Computed values

r²SCAN+U+rVV10 gives CoNaRbBr4 in P21/m a net magnetic moment μ of 0.00 Bohr magnetons per atom.